Compound	Space group	System	observed	Theory	Remark	Surface energy γ [J m-2]
strontianite (SrCO₃)	-	(010) slab, 10.3-Å-thick slab	-	LDA	doubtful: it includes the strain energy of another functional's geometry	0.89
(010) Hf₄ZnSn surface	C2/m, monoclinic	3.6-Å-thick slab	-	PBEsol	-	1.92
(112̄0) wurtzite InSb surface	-	6.9-Å-thick slab	-	LDA	-	0.51
(001) rock salt PbTe surface	Fm3̄m, cubic	9.7-Å-thick slab	-	PBEsol	-	0.27
(112̄0) Y₃AlN₄ surface	R3̄m, rhombohedral	6.7-Å-thick slab	-	r2SCAN	-	1.79
(110) Fe₂PtPd surface	Pmmm, orthorhombic	6.5-Å-thick slab	-	EAM (force field)	-	2.00
(010) orthorhombic LaTaO₄ surface	-	22.5-Å-thick slab	-	SevenNet-0 (machine-learned potential)	-	0.73
(100) BaZnAsF surface	P4/nmm, tetragonal	4.2-Å-thick slab	-	PBEsol	-	0.63
(112̄0) BAlN₂ surface	P3m1, trigonal	4.3-Å-thick slab	-	MS2	doubtful: it includes the strain energy of another functional's geometry	1.60
Nb2As3P	Cm	(010) surface, 6.7 Å film	-	PBEsol	-	1.82
(010) MgCdZn₂O₄ surface	Cm, monoclinic	5.0-Å-thick slab	-	MACE-MPA-0 (machine-learned potential)	-	0.92
TaW2Mo2	I4/mmm	(110) surface, 4.5 Å film	-	PBE	-	2.93
(0001) hcp Pb surface	-	11.7-Å-thick slab	Pb (Fm-3m): mean surface energy 0.56 J/m² (generally measured just below the melting point)	PW91	doubtful: it includes the strain energy of another functional's geometry	0.22
TiSnS4	Imma	(110) surface, 5.0 Å film	-	LDA	-	0.48
(101̄0) wurtzite AlN surface	-	10.8-Å-thick slab	-	MACE-MPA-0+D3(BJ) (machine-learned potential)	-	2.48
(111) β-Co surface	-	4.0-Å-thick slab	Co (Fm-3m): mean surface energy 2.282 J/m² (high temperature, near melting point)	SevenNet-l3i5 (machine-learned potential)	-	2.24